First-principles data

At the PBE level, trigonal Mg3SSe2 [P3m1] shows a static k value of 7.1.
At the PBE+D3(BJ) level, monoclinic Hf2ZrSnS8 [P2/m] shows a length of lattice vector a of 6.306 Å, a cell length b of 3.624 Å, a unit cell dimension c of 11.54 Å, a ρ of 5.186 g/cm^3, an average nearest-neighbor distance of 2.548 Å and a β angle of the conventional unit cell of 90.80 degrees.
According to r²SCAN+rVV10, monoclinic SnHfS2Se2 [P2/m] has a cell volume per atom of 24.4 Å³ per atom.
At the r²SCAN+rVV10 level, LiF2 [Cmce] (on the lattice of AgF2) shows a N(E) within ~0.4 eV of EF of 1.365 states/eV per atom and a largest normal-mode wavenumber at the simulation cell's Brillouin-zone center of 482.9 cm-1.